compound	symmetry	system	method	remark	IP [eV]	experiment
Ga₆Se₅S	-	2D sheet	r²SCAN+D3(BJ)-ATM	doubtful	6.12	-
RaTe	-	(110) thin film, approximately 13 Å thick, with Sr on the outermost Ra sites	DFT-PBEsol	-	4.22	-
InGa4NAs4	Cm	(010) surface, 5.9 Å film	DFT-r2SCAN	-	5.42	-
AlW₂NbN₄	P3m1	(112̄0)-oriented surface, 4.5 Å thick	r²SCAN+SOC	-	3.42	-
CaBa₂TeO₆	-	(110) thin film, ca. 12 Å thick	DFT-r2SCAN	-	5.63	-
AuCsSe₃	C2/c	(110)-oriented surface, 11.0 Å thick	PBEsol+D3(BJ)	-	5.02	-
SiO₂	R32	(101̄0)-oriented surface, 4.6 Å thick	revTPSS	-	7.17	SiO2 (amorphous): ionisation energy = 9.4 eV
α-V₂O₅	Pmmn	(100)-oriented surface, 3.5 Å thick	HSEsol	-	8.86	-
GdOCl	P4/nmm	(100) surface, 7.8 Å film	DFT-PBEsol	-	5.88	-
MgZn2Se2Te	Cm	(010) surface, 8.3 Å film	MS0	-	5.92	-
MgHgSe2	Pna21	(100) surface, 11.1 Å film	TM	-	5.83	-
ordered AlP₀.₄As₀.₆	C2	(100)-oriented surface, 4.4 Å thick	vdW-DF-cx	-	4.86	-
Zn₂CdMgTe₄	R3m	(112̄0)-oriented surface, 8.8 Å thick	DFT-HSE06	-	5.91	-
Pb₂O₃	-	(001) thin film, approximately 9 Å thick, with Ge on the outermost Pb sites	DFT-HSE06	-	5.79	-
ZnCaSbH	R3̄m	(112̄0)-oriented surface, 10.8 Å thick	DFT-PBEsol	-	4.21	-
AlGa₄As₃Sb₂	R3m	(112̄0)-oriented surface, 8.3 Å thick	DFT-PBEsol	-	4.85	-